First-principles data

Crystal	Symmetry	Case	Theory	Remark	Result
As on Ga's site with added H near the interface of Al2O3 on cation-terminated In0.5Ga0.5As(001)	-	interface 1 (cation-terminated upper (001) face of In0.5Ga0.5As under Al2O3), 0.6 Å into In0.5Ga0.5As	HISS	one site in one model; the passivant doesn't stay bonded at the defect; includes a wider rearrangement of the stack; not checked against measurements	defect passivation energy with a reservoir of H2 molecules and a mid-gap Fermi level in In0.5Ga0.5As (negative for an exothermic reaction) -0.19 eV
antipolar orthorhombic (Pbca) Hf0.5Zr0.5O2 with Ba on 6.25% of the cation sites and compensating vacancies on 3.12% of the O sites	-	clamped to the polar phase's (111) plane at +2% biaxial strain, in its own lowest orientation, one quasi-random Hf15Zr15Ba2O62 cell	LDA	not checked against measurements; the polar phase is strongly distorted	film energy relative to the polar orthorhombic phase (Pca2_1) film -5.2 meV per formula unit
O(2×1)/W(110) with threefold-hollow adsorption at θ_O = 0.5	-	S atom (in SH; bonded to H, and to 3 W of the surface) of the adsorbed product of the step H2S → SH* + H* (H2S dissociates at a bond to H), adsorbate coverage of 0.88 per nm²	r2SCAN on r2SCAN+rVV10 geometries	the product may have lower forms	ground-state q_Bader(S) -0.47 e; S Bader charge (core-hole state, incl. hole charge) -0.39 e; adsorbate Bader electron gain in the core-hole state (overstates charge transfer) 0.68
a single Bi adatom on bare GaAs(110)	-	-	transition-state theory on HSE06//r2SCAN+rVV10 with r2SCAN+rVV10's prefactor	the same calculation in r2SCAN+rVV10 missed its lab check on barriers	adatom hop rate per path along the easy diffusion direction at 25 °C 1.3e+06 s⁻¹; adatom hop rate per path along the easy diffusion direction at 100 °C 2.2e+07 s⁻¹; adatom hop rate per path along the easy diffusion direction at 250 °C 5.3e+08 s⁻¹; adatom hop rate per path along the easy diffusion direction at 400 °C 3.1e+09 s⁻¹
ordered Mg0.25Zn0.75Se	#215	Mg-site Zr (ZrMg), ordered phase of the alloy	HSE06	-	zero-phonon line (ZPL) for hole capture at q = +1 1.48 eV; structural relaxation energy after a defect of charge +1 captures a hole 0.33 eV; mean phonon energy ħω for hole capture at q = +1 24 meV; Huang–Rhys factor (lower bound) for hole capture in the +1 charge state 13.7; classical hole capture barrier (q = +1) 0.99 eV; emission maximum assuming radiative hole capture by a center of charge +1 1.15 eV
clean, distorted cubic TaN(100) surface	-	C atom (bonded to H and 2 C; one of 2 alike) of intact adsorbed pyrrole, adsorbate coverage of 0.65 per nm²	PBEsol ΔSCF on r2SCAN+rVV10 geometries	not checked against measurements; the thin slab distorts; the surface is metastable, as it has a lower form; the slab is probably too thin, so it may be 0.4 eV off	core-level C 1s binding-energy shift (relative to C bonded to H and 2 C in gaseous pyrrole, after adding the adsorbate-free surface's work function) -1.83 eV
isolated Pt adatom at a close-packed step edge of Ni(100)	-	-	transition-state theory on RPBE	the same calculation in r2SCAN+rVV10 missed its lab check on barriers; the search for paths was incomplete; a saddle lies slightly off the traced path	jump rate per path over the step edge to the lower terrace at 25 °C 3.3e-08 s⁻¹; jump rate per path over the step edge to the lower terrace at 100 °C 0.00032 s⁻¹; jump rate per path over the step edge to the lower terrace at 250 °C 11 s⁻¹; jump rate per path over the step edge to the lower terrace at 400 °C 3700 s⁻¹
atomic O adsorbed on Ru/Si-terminated CsCl-type RuSi(110) precovered with 6.2 CO per nm²	-	0.97 nm² surface supercell	RPBE//rev-vdW-DF2	the same calculation in rev-vdW-DF2 missed its lab check on clean surfaces	ΔE_f [H2O(g)/H2(g) reference] 0.03 eV; ΔΔE_ads vs. clean surface (positive = weaker binding) -0.24 eV
diamond-cubic Ge	#227	C–N defect pair (CGe–NGe), at the measured lattice, charge -3, C1 symmetry, local vibrational mode: the highest of 5, mainly a stretch of C-N	PBEsol	-	ω_harm (64-site cell, 1 k-point) 1647 cm^-1
wurtzite Zn0.67Mg0.33O with 2.08% of the anions replaced by Se	-	unstressed, one Zn32Mg16O47Se SQS, uniform polarity inversion across the flat-layer hexagonal state	PBEsol	not checked against measurements	barrier height for polarization switching 75.0 meV per formula unit; reaction energy of polarization switching, E_final − E_initial, without dopant rearrangement 8.2 meV per formula unit; ½ΔP on switching, c-axis component 80.7 μC cm⁻²
Na2Si2O5 with an amorphous structure	-	one He atom, at one cell's bottleneck, in a ring of 2 Na, 5 Si and 7 O atoms, centred 1.22 Å from the nearest atom of the undisturbed glass, closest contact He to O 2.36 Å	r2SCAN on r2SCAN+rVV10 geometries	not checked against measurements; a learned potential made the glass; bonds of the glass change	permeation barrier (highest point on the lowest-barrier path through the glass, relative to the free gas) 0.39 eV; diffusion activation energy E_D (maximum along the most favourable pathway through the glass, measured from the most stable site) 0.35 eV
amorphous Ga-Zn oxide (Ga:Zn = 1:1)	-	Ga atom (with a share of the trapped electrons; neighbours O at 1.87, 1.93 and 1.98 Å; nearest metal Ga at 2.47 Å; 1.66 Å from the defect) at an O vacancy holding one H (charge -1; as H on metal; the missing O was bonded to 2 Ga and 2 Zn; nearest metals Ga at 1.1 Å, Ga at 1.7 Å, Zn at 2.3 Å, Zn at 2.4 Å and Zn at 3.5 Å)	r²SCAN	a learned potential made the glass; metals trap two of the electrons	increase in s-electron count within the atomic sphere relative to the same atom without the defect 0.10